First-principles data

La2CuAuZn4Ge2 (Amm2) was studied in PET-OMAD-S (machine-learned potential), where its volume per atom equals 18.8 Å³/atom.